Simulation summary

When the (11-20) surface plane of Eu2PI (#166) (film 4.3 angstroms in thickness) is calculated with r²SCAN, the largest atomic spin magnetic moment is 6.892 μB.
We ran GGA-PBEsol on the (100) surface plane of MoCs2OCl5 (#107) (film 10.7 angstroms in thickness) and found that its largest atomic spin magnetic moment is 0.443 μB.
When Pb4Ru4Y3LaSi4 (#8) is calculated with HSEsol, the volume is 20.6 Å3/atom.
When a Va(Au)^{×} center in AuPdPt2Mg4 (#166) (32-site supercell, all Δμ = 0 relative to the elemental phases) is calculated with HSE06 (remark: doubtful: it includes the strain energy of another functional's geometry), the formation energy E_f is 0.86 eV.
When H2AlCl5 (#1) is calculated with HSE06+D3(BJ), the calculated band gap is 6.69 eV.
We ran BEEF-vdW on PtNiCoSi3 (#6) and found that its volume is 12.6 Å3/atom.
When the (100) surface plane of HgPtCs2Br6 (#139) (film 15.6 angstroms in thickness) is calculated with HSE12, the electron affinity χ is 4.28 eV.
When PtNiBaP3 (#14) is calculated with WC, the DOS near E_F (about ±0.4 eV) is 0.273 states/eV per atom.
When TaO2I (#63) is calculated with TASK, the directionally averaged hole effective mass (harmonic mean) is 0.873 m_0.
When CmCl3 (#176) is calculated with r²SCAN, the total magnetic moment per atom is 1.75 μ_B/atom.
When a Pb(Zr) center (site 1 of 2) in TaZr4Hf3N8 (#166) (site fraction 1/8) is calculated with r²SCAN, the unit cell dimension a is 6.456 Å, the unit-cell parameter c is 15.96 Å, the average bond length at the dopant site (6 nearest neighbors) is 2.530 Å and the volumetric strain based on volume per atom is 2.718 %.
When a Va(Al)^{×} center (4-fold site) in Al2In4N5As (#8) (36-site supercell, all Δμ = 0 relative to the elemental phases) is calculated with LDA (remark: doubtful: it includes the strain energy of another functional's geometry), the formation energy E_f is 6.66 eV.
We ran r²SCAN on Pt substituting for In in chalcopyrite AgInSe2 (I-42d) (1 in 8) and found that its unit cell dimension a is 6.156 Å, its unit-cell parameter c is 11.62 Å, its average bond length at the dopant site (4 nearest neighbors) is 2.449 Å and its volumetric strain based on volume per atom is -1.948 %.
When an atomically thin sheet of ZrHfS2Se2 (#8) (2-layer) is calculated with sX-LDA (remark: doubtful), the ionization potential (IP) is 6.38 eV.
We ran SevenNet-0 (machine-learned potential) on BaCo6As4 (I4/mmm) (remark: without LO-TO splitting) and found that its highest Γ-point phonon frequency is 276 cm^-1.
When Pb4SnSi (#8) is calculated with r²SCAN, the enthalpy of formation is 0.23 eV/atom.